Simulation summary

Crystal & Symmetry & System & Functional & Remark & Result \\
\hline
bare β-Si$_{3}$N$_{4}$ (0001) surface & - & surface N atom (bonded to 2 Si, and to C of the adsorbate; 0.4 Å below the adsorbate-free surface's top heavy atom) beside intact adsorbed RuCp2, coverage 0.67 per nm² & r2SCAN on r2SCAN+rVV10 geometries & the surface is metastable, as it has a lower form; partly dissociated, with a bond stretched by over 18% & Bader charge of N (ground state) -1.93 e; Bader charge of N (with the core hole, counting its charge) -1.54 e \\
bare TiN(100) & - & reaction GaMe3 → C3H8Ga* + H* (by C-H scission, with the H going to the surface's N; GaMe3 = trimethylgallium), 1.16 nm² cell & rev-vdW-DF2//r2SCAN+rVV10 & not checked against measurements & reaction energy (from the separated reactants to the adsorbed products) 0.07 eV \\
amorphous SiO$_{2}$ slab bearing 4.1 OH per square nanometer of surface & - & band of the wag of CH2 bonded to C and Si (mixed with the rock of CH3 bonded to C; one mode per cell) at the reacting site after the step O-H* + Si(nPr)(OMe)3 → O-Si(nPr)(OMe)2* + MeOH, 1.5 nm² cell & PBEsol & such values missed their lab check in r2SCAN+rVV10; one small patch, and a learned potential made the glass; the product may have lower forms & harmonic wavenumber 1182 cm-1 \\
uncovered (111) face of iridium & - & Br atom (in Br2Si; bonded to Si, and to Ir of the surface) of reacted SiBr4 (split into Br2Si (on Ir) and 2 × Br (on Ir)), coverage 0.98 per nm² & r2SCAN+rVV10 & other products may be lower & bond length Br-Si 2.37 Å; bond length Br-Ir (to the surface) 2.62 Å; height above the adsorbate-free surface's top heavy atom 2.7 Å \\
gas-phase reaction TiBr4 + NH3 → TiBr3(NH2) + HBr & - & - & CCSD(T)//PBE0-D3(BJ) & not checked against measurements & reaction enthalpy at 298 K 62.4 kJ/mol \\
AlSb & F-43m & N on Sb's site, neutral & r2SCAN & - & displacement of N from the lattice site 0.00 Å \\
the 180° domain wall on (10-10) in wurtzite AlN & - & the zigzag inversion boundary IDB*, at -2% biaxial strain across the polar axis & HSE06 on r2SCAN+rVV10 geometries & not checked against measurements & wall energy 271.1 mJ/m²; barrier for the whole wall to move one step 654.2 mJ/m² \\
gaseous Mo(O)HCl & - & name: chlorohydridooxomolybdenum & ωB97M-V without VV10//ωB97X-D3(BJ) & - & dipole moment 0.42 D \\